First-principles data

As$_{2}$Ga$_{4}$PSb (space group Pmm2)
functional: DFT-HSE06
calculated min. direct gap: 1.043 eV

AgFO$_{4}$SZn (space group C2/c)
functional: GW (G0W0 from r2SCAN)
calculated min. direct gap: 5.436 eV